| Crystal | Space group | Functional | Result |
|---|---|---|---|
| Pd2Y | I4/mmm, tetragonal | DFT-r2SCAN | volume 19.0 Å³/atom |
| BeK4P2 | R-3m, rhombohedral | r2SCAN+rVV10 | lowest optical vibration at Γ 55 cm⁻¹; highest vibration at Γ, with the longitudinal shift 901 cm⁻¹ |